crystal	symmetry	system	theory	remark	result
Si–N bond cleavage by aqueous HF2⁻ in the silicon nitride cluster model Si(NH2)2F-NHSiH3	-	microsolvated by 6 extra waters, 1 mol/L etchant, associative route	ωB97M-V/C-PCM//B3LYP-D4	this method missed its lab check	Gibbs energy of the fourth transition state relative to the separated reactants (Si-N breaks, 25 °C) 25.2 kJ/mol; Gibbs energy of the product complex relative to the separated reactants (25 °C) -53.0 kJ/mol
the gas-phase dissociative electron attachment e⁻ + In(allyl)Me2 → In(allyl)Me + CH3⁻	-	-	PBE0-D3(BJ)//ωB97X-D3(BJ)	not checked against measurements	thermochemical threshold energy at 0 K 2.60 eV
gas-phase reaction BH3(OMe2) → BH3 + Me2O	-	-	a collision-limit estimate on ωB97M-V//PBE0-D3(BJ)	not checked against measurements	log10 of an upper bound on the high-pressure rate constant in s⁻¹ (200 °C) 8.6; log10 of an upper bound on the high-pressure rate constant in s⁻¹ (300 °C) 10.1; log10 of an upper bound on the high-pressure rate constant in s⁻¹ (400 °C) 11.1
first intermediate in the aqueous cleavage of the Si-N bond of SiF3-NH2 (a cluster model of silicon nitride) by acid hydrolysis with H3O⁺	-	3 further explicit waters, etchant at 1 mol/L, associative path; at this point: adduct	ωB97M-V/SMD//B3LYP-D4	-	Si-N Wiberg bond order (bond to the leaving group) 0.75; intrinsic atomic orbital charge on the central Si 2.01 e; intrinsic atomic orbital charge on the leaving N -1.01 e; Si-O Wiberg bond order (new bond) 0.37
wurtzite GaN with B on 2.08% of the cation sites	-	stress-free, one quasi-random Ga47BN48 cell, single domain	DFT-LDA	not checked against measurements	elastic constant C11 371 GPa; elastic constant C12 139 GPa; elastic constant C13 101 GPa; elastic constant C33 414 GPa; elastic constant C44 98 GPa
underdense amorphous InGaZnO4 of density 5.24 g/cm³	-	O atom (bonded to 2 In and 1 Ga; to 2 In, 1 Ga and 1 Zn without the defect; 3.06 Å from the defect) at an O vacancy holding two H (charge +2; as one H on metal and a hydroxyl; the missing O was bonded to 2 In and 1 Ga; nearest metals Ga at 1.8 Å, In at 2.3 Å, In at 2.4 Å, Ga at 3.2 Å and In at 3.4 Å)	DFT (r2SCAN)	such values missed their lab check; a learned potential made the glass	quadrupole coupling C_Q of ¹⁷O 3.28 MHz; field-gradient asymmetry η 0.35
the gas-phase dissociation Ga(CH2SiMe3)Cl2⁺ → Ga(CH2SiMe3)Cl + Cl⁺	-	-	ωB97M-V//ωB97X-D3(BJ)	not checked against measurements	dissociation energy at 0 K 7.92 eV
H2 on Si-terminated tetragonal MoSi2(112)	-	-	detailed balance with unit sticking on optB88-vdW//rev-vdW-DF2	the same calculation in rev-vdW-DF2 missed its lab check on binding energies	log10 of the desorption rate constant in s⁻¹ (200 °C) 11.3; log10 of the desorption rate constant in s⁻¹ (300 °C) 11.3; log10 of the desorption rate constant in s⁻¹ (400 °C) 11.3
thiospinel CuIr2S4	-	relaxed using the r2SCAN functional	LAK + Boltzmann transport with a constant mean free path	the same calculation in r2SCAN missed its lab check; the mean Hall coefficient's sign depends on the scattering that is assumed	ordinary weak-field Hall coefficient at 295 K (negative if electron-like) 3.28 ×10⁻¹⁰ m³/C
loss of one H atom from adsorbed N(CH3)3 to the Al/Co-terminated CoAl(110) surface, leaving CH3N(CH2)CH3* and H*	-	-	harmonic transition-state theory on rev-vdW-DF2	this method missed its lab check on barriers	log10 of the forward rate constant in s⁻¹ (200 °C) 7.8; log10 of the forward rate constant in s⁻¹ (300 °C) 8.6; log10 of the forward rate constant in s⁻¹ (400 °C) 9.2; log10 of the backward rate constant in s⁻¹ (300 °C, per site at unit coverages) 3.8; log10 of the reaction probability per collision from the gas (300 °C) -0.6
elementary step CH3* + O* → CH2* + OH* on Ru(10-15)	-	-	RPBE//rev-vdW-DF2	-	activation barrier from the separately adsorbed reactants 1.70 eV
an extra Ti atom in amorphous Ta75Si25	-	relaxed from the largest voids, mean over sites	PBEsol on r2SCAN geometries	not checked against measurements; a learned potential made the glass	solution energy (against bulk Ti) 0.97 eV
Hf2NiP	P2_1/m	r2SCAN-relaxed structure, b < a < c	r2SCAN with spin–orbit coupling + Boltzmann transport with a constant mean free path	the same calculation in r2SCAN missed its lab check; so anisotropic that a polycrystal's value can lie far from the mean	apparent carrier density from the size of the mean Hall coefficient at 295 K 2.41 ×10²² cm⁻³; Hall mobility at 295 K per nm of mean free path 1.34 cm²/(V s)
α-cristobalite SiO2(101) with 4.9 single silanols per nm²	-	reaction O-AlMe2* + OH → O-AlMe(OH)* + Me (ligand's substitution by a radical; following O-H* + AlMe3 → O-AlMe2* + CH4; the grafted Al is bonded to one O and one OH of the surface), 1.63 nm² cell	HSE06-D3(BJ)//r2SCAN+rVV10	not checked against measurements; an electron probably moves on adsorption; the surface has already gained unpaired spins	activation barrier (from the adsorbed state) 0.10 eV
gaseous OsO2Cl⁺	-	singlet, cation of: chlorodioxoosmium	ωB97X-D3(BJ)	-	harmonic wavenumber (mode 1 of 6 in ascending order) 92 cm-1; harmonic wavenumber (mode 2 of 6 in ascending order) 179 cm-1; harmonic wavenumber (mode 3 of 6 in ascending order) 333 cm-1; harmonic wavenumber (mode 4 of 6 in ascending order) 523 cm-1; harmonic wavenumber (mode 5 of 6 in ascending order) 1074 cm-1; harmonic wavenumber (mode 6 of 6 in ascending order) 1155 cm-1
gaseous Ru(PF3)4	-	name: tetrakis(trifluorophosphine)ruthenium	binary-encounter-Bethe (BEB) theory on Hartree-Fock orbitals with an ωB97M-V threshold	not checked against measurements; Hartree-Fock's electronic state may differ from DFT's	total electron-impact ionization cross section at 70 eV 22.2 Å²; total electron-impact ionization cross section at 100 eV 23.8 Å²; total electron-impact ionization cross section at 200 eV 21.8 Å²; total electron-impact ionization cross section at 500 eV 14.3 Å²; total electron-impact ionization cross section at 1000 eV 9.13 Å²